Task: estimate the DFT (r2SCAN) result for orthorhombic MnPd6Cu5 [Cmmm, orthorhombic].
Answer: formation energy -0.22 eV/atom